Calculated properties

Calculations on Na₅Co₂S₅ (space group #107) with DFT-r2SCAN yield a minimum Co–S interatomic distance of 2.25 Å and a minimum Na–S interatomic distance of 2.66 Å. Calculations on Heusler Ru₂TiAl (space group #225) with DFT-r2SCAN yield a minimum Ru–Al interatomic distance of 2.62 Å and a minimum Ru–Ti interatomic distance of 2.62 Å.